Computed values

TASK run on monoclinic CsK2InCl4 (P2/m, monoclinic) (remark: doubtful) finished: hole eff. mass (directional harmonic avg.) = 2.838 m0
DFT (PBEsol) run on monoclinic In2AlGaSe4 (C2, monoclinic) (remark: doubtful: the gap is so narrow that the bands may be inverted) finished: hole eff. mass (directional harmonic avg.) = 0.594 m0
DFT (PBEsol) run on orthorhombic yttrium indium oxide finished: hole eff. mass (directional harmonic avg.) = 1.188 m0, Hill shear modulus = 57.90 GPa, Hill-averaged Young's modulus = 154.7 GPa, Poisson's ratio (Voigt–Reuss–Hill average) = 0.336, longitudinal sound velocity vl (polycrystalline) = 5.997 km/s
DFT (LDA) run on MgZn3Se2Te2 (P3m1) finished: hole eff. mass (directional harmonic avg.) = 0.242 m0
r²SCAN+D3(BJ) run on triclinic Bi2In2SO5 (P1, triclinic) finished: hole eff. mass (directional harmonic avg.) = 1.129 m0
MS1 run on rhombohedral In3Ga2B2P7 (R3m, rhombohedral) finished: hole eff. mass (directional harmonic avg.) = 0.286 m0
r²SCAN+D3(BJ)-ATM run on orthorhombic CdAlNO (Pmc2_1, orthorhombic) finished: hole eff. mass (directional harmonic avg.) = 1.062 m0
DFT (r2SCAN) run on GdScCu2O2Te2 (P4mm) (remark: doubtful) finished: hole eff. mass (directional harmonic avg.) = 0.485 m0
hybrid DFT (HSE06) run on monoclinic Sr4SnGeO8 (C2/m, monoclinic) (remark: doubtful) finished: hole eff. mass (directional harmonic avg.) = 1.448 m0
DFT (r2SCAN) run on tetragonal RbAgCl2 (P4/nmm, tetragonal) (remark: doubtful) finished: hole eff. mass (directional harmonic avg.) = 1.690 m0
rev-vdW-DF2 run on Rb4Se3S (P3m1) finished: hole eff. mass (directional harmonic avg.) = 0.902 m0
DFT (PBEsol) run on tetragonal AgGaGeO4 (I-4, tetragonal) (remark: doubtful) finished: hole eff. mass (directional harmonic avg.) = 3.043 m0
DFT (PBEsol) run on monoclinic Ba2Sb2O7 (C2/m, monoclinic) (remark: doubtful) finished: hole eff. mass (directional harmonic avg.) = 1.850 m0
HLE16 run on monoclinic Ca6Se3TeS2 (C2/m, monoclinic) finished: hole eff. mass (directional harmonic avg.) = 0.662 m0
DFT (r2SCAN) run on tetragonal BaNaN (I4mm, tetragonal) finished: hole eff. mass (directional harmonic avg.) = 0.621 m0
DFT (r2SCAN) run on Cs2H4AsP (Imm2) finished: hole eff. mass (directional harmonic avg.) = 0.665 m0, maximum phonon frequency at Γ (simulation cell) = 2298 1/cm, ΔE_mix vs. Amm2 CsH2As and Amm2 CsH2P = 0.987 meV/atom
hybrid DFT (HSE06) run on Ag2ZnSiS2TeSe (Cm) finished: hole eff. mass (directional harmonic avg.) = 0.573 m0, ΔE_mix vs. Fmm2 Ag2ZnSiS2Te2 and Fmm2 Ag2ZnSiS2Se2 = -1.189 meV/atom
LAK run on Mg3ZnSe4 (R-3m) finished: hole eff. mass (directional harmonic avg.) = 0.644 m0
TASK run on Mg5Se4Te (R3m) finished: hole eff. mass (directional harmonic avg.) = 0.588 m0
r²SCAN+D3(BJ)-ATM run on rhombohedral Zn2Sc3InO8 (R-3m, rhombohedral) (remark: doubtful) finished: hole eff. mass (directional harmonic avg.) = 1.623 m0
GLLB-SC run on tetragonal Sr4Se3Te (I4/mmm, tetragonal) finished: hole eff. mass (directional harmonic avg.) = 0.511 m0
DFT (PBEsol) run on monoclinic SrCa3O8 (P2, monoclinic) finished: hole eff. mass (directional harmonic avg.) = 1.416 m0, Hill shear modulus = 42.07 GPa, Hill-averaged Young's modulus = 109.2 GPa, maximum phonon frequency at Γ (simulation cell) = 886.0 1/cm, ΔE_mix vs. C2/c SrO2 and C2/c CaO2 = 11.14 meV/atom, Poisson's ratio (Voigt–Reuss–Hill average) = 0.298
HISS+SOC run on trigonal BaTlO6I (P312, trigonal) (remark: doubtful) finished: hole eff. mass (directional harmonic avg.) = 7.352 m0
DFT (r2SCAN) run on Cd4Zn2SSe5 (P3m1) finished: hole eff. mass (directional harmonic avg.) = 0.357 m0
DFT (r2SCAN) run on monoclinic Cd2Zn3S3Te2 (Cm, monoclinic) finished: hole eff. mass (directional harmonic avg.) = 0.463 m0
LMBJ run on tetragonal RbHgF (P4/nmm, tetragonal) finished: hole eff. mass (directional harmonic avg.) = 1.004 m0
DFT (LDA) run on cubic NaLi3O2 (Pn-3m, cubic) (remark: doubtful) finished: hole eff. mass (directional harmonic avg.) = 1.542 m0
mBJ run on monoclinic Cd2Si2AsP3 (C2, monoclinic) finished: hole eff. mass (directional harmonic avg.) = 0.351 m0
DFT (r2SCAN) run on Sn3Si5 (I-42m) finished: hole eff. mass (directional harmonic avg.) = 0.151 m0
DFT (LDA) run on orthorhombic HfSiGe2O8 (Cmm2, orthorhombic) finished: hole eff. mass (directional harmonic avg.) = 1.573 m0
DFT (PBEsol) run on orthorhombic RhGaS (Pmn2_1, orthorhombic) (remark: doubtful: the gap is so narrow that the bands may be inverted) finished: hole eff. mass (directional harmonic avg.) = 0.268 m0
DFT (PBEsol) run on tetragonal Ca4PTe2Cl (I4/mmm, tetragonal) finished: hole eff. mass (directional harmonic avg.) = 0.700 m0, Hill shear modulus = 23.86 GPa, Hill-averaged Young's modulus = 59.43 GPa, elastic stiffness c11 = 97.88 GPa, elastic stiffness c12 = 17.34 GPa